GaAlNAs (#156), (11-20) facet, 3.5 Å slab; PBEsol; surface formation energy 0.21 J/m^2
CsCl-type MnPd, neutral missing Pd atom, supercell of 32 atoms, under manganese-rich conditions; PBEsol; formation energy E<sub>f</sub> 1.54 eV
SnGe<sub>2</sub>O<sub>6</sub> (#15); HSE06; calculated min. direct gap 4.093 eV
Ta<sub>3</sub>Nb<sub>4</sub>VC<sub>5</sub>N<sub>3</sub> (#8); RPBE (remark: doubtful: it includes the strain energy of another functional's geometry); Ta<sub>3</sub>Nb<sub>4</sub>VN<sub>8</sub>–Ta<sub>3</sub>Nb<sub>4</sub>VC<sub>8</sub> mixing energy (Cm endmembers as reference) -18.07 meV per atom